DFT results

| Crystal | Space group | Case | Theory | Result |
|---|---|---|---|---|
| CdZn2Se3 | Imm2 | - | PBE0@PBE | computed band-gap energy 2.4 eV |
| titanium tantalum aluminum carbide TiTa3Al2C2 | P3m1 | substitutional N impurity at the C site (next to 6 Ta), 1 out of 8 | PBEsol | substitution energy E_sub -0.7 eV |